Computed values

According to r2SCAN, Zr5GaBi (space group P-6) has a formation energy of -0.4 eV atom⁻¹.